DFT results

With HSE06 on r2SCAN geometries, we obtain for a Zn atom (with a share of the trapped electrons; neighbours O at 1.96 and 2.00 Å; nearest metal Ga at 2.49 Å; 1.65 Å from the defect) at an O vacancy (charge 0; the missing O was bonded to 2 Ga and 2 Zn; nearest metals Ga at 1.4 Å, Zn at 1.6 Å, Zn at 2.3 Å, Ga at 2.4 Å and Zn at 3.5 Å) in InGaZnO4 with an amorphous structure (remark: such values missed their lab check; a learned potential made the glass) a ⁶⁷Zn NMR quadrupolar coupling parameter C_Q of 38.6 MHz and an electric-field-gradient (EFG) asymmetry η of 0.71.